Computed values

Li3AlF6 (Pna21), at 300 K / r²SCAN / 3rd-order/2nd-order force ratio in percent for thermal displacements with classical statistics 18 / percentage of the inverse lifetime of heat-carrying phonons due to four-phonon collisions 13 / percentage of lattice thermal conductivity from wave-like tunnelling 38
α-Ta2C (P-3m1), at 300 K / r²SCAN / 3rd-order/2nd-order force ratio in percent for thermal displacements with classical statistics 10 / percentage of the inverse lifetime of heat-carrying phonons due to four-phonon collisions 14 / percentage of lattice thermal conductivity from wave-like tunnelling 0.00
Na6CoS4 (P63mc), at 300 K / r²SCAN / 3rd-order/2nd-order force ratio in percent for thermal displacements with classical statistics 25 / percentage of the inverse lifetime of heat-carrying phonons due to four-phonon collisions 11 / percentage of lattice thermal conductivity from wave-like tunnelling 23
Al2S3 (Cc), at 600 K / r²SCAN / 3rd-order/2nd-order force ratio in percent for thermal displacements with classical statistics 23 / percentage of the inverse lifetime of heat-carrying phonons due to four-phonon collisions 20 / percentage of lattice thermal conductivity from wave-like tunnelling 5
CuPbP2O7 (P2_1/c), at 600 K / r²SCAN / 3rd-order/2nd-order force ratio in percent for thermal displacements with classical statistics 20 / percentage of the inverse lifetime of heat-carrying phonons due to four-phonon collisions 19 / percentage of lattice thermal conductivity from wave-like tunnelling 59
double perovskite TaGaCa2O6, at 300 K / r²SCAN / 3rd-order/2nd-order force ratio in percent for thermal displacements with classical statistics 14 / percentage of the inverse lifetime of heat-carrying phonons due to four-phonon collisions 6 / percentage of lattice thermal conductivity from wave-like tunnelling 11
Ba3B6O13H2 (Pc), at 600 K / r²SCAN / 3rd-order/2nd-order force ratio in percent for thermal displacements with classical statistics 18 / percentage of the inverse lifetime of heat-carrying phonons due to four-phonon collisions 27 / percentage of lattice thermal conductivity from wave-like tunnelling 59
2H-MoSe2, at 300 K / r2SCAN+rVV10 / 3rd-order/2nd-order force ratio in percent for thermal displacements with classical statistics 12 / percentage of the inverse lifetime of heat-carrying phonons due to four-phonon collisions 2 / percentage of lattice thermal conductivity from wave-like tunnelling 0.00
Nd2MoO4(SeO3)2 (P-1), at 300 K / r²SCAN / 3rd-order/2nd-order force ratio in percent for thermal displacements with classical statistics 15 / percentage of the inverse lifetime of heat-carrying phonons due to four-phonon collisions 9 / percentage of lattice thermal conductivity from wave-like tunnelling 12
UNCl (P4/nmm), at 600 K / r²SCAN / 3rd-order/2nd-order force ratio in percent for thermal displacements with classical statistics 16 / percentage of the inverse lifetime of heat-carrying phonons due to four-phonon collisions 11 / percentage of lattice thermal conductivity from wave-like tunnelling 5
CoBa2TeO6 (Fm-3m), at 600 K / r2SCAN+U / 3rd-order/2nd-order force ratio in percent for thermal displacements with classical statistics 25 / percentage of the inverse lifetime of heat-carrying phonons due to four-phonon collisions 17 / percentage of lattice thermal conductivity from wave-like tunnelling 12
VTiMnSe4 (Cm), at 600 K / r²SCAN / 3rd-order/2nd-order force ratio in percent for thermal displacements with classical statistics 26 / percentage of the inverse lifetime of heat-carrying phonons due to four-phonon collisions 11 / percentage of lattice thermal conductivity from wave-like tunnelling 15